DFT results

Na2FeOsO6 (#14) by r2SCAN+U -> theoretical bandgap 0.00 eV